Crystal; Symmetry; Case; Method; Remark; Surface formation energy [J/m²]
Mg2Cu3P; P63/mmc; (10-10) surface, 4.3 Å film; HISS; doubtful: it includes the strain energy of another functional's geometry; 1.0